DFT results

[DFT (PBEsol)] tantalum niobium germanide (TaNbGe) in Fmmm: lowest optical-branch frequency at the BZ center (negative for an imaginary mode) = 86.44 cm^-1